## Na3Ti8N12 (P-3m1)
DFT (r2SCAN) results
formation energy: -1.4 eV per atom

## CsY3Bi2Se2 (R-3m, #166)
r2SCAN+rVV10 results
formation energy: -1.6 eV per atom

## MgHfO3 (R-3, #148)
hybrid DFT (HSE06) results
formation energy: -3.2 eV per atom

## TlZn8Co15S32 (R-3m)
DFT (r2SCAN) results
formation energy: -0.6 eV per atom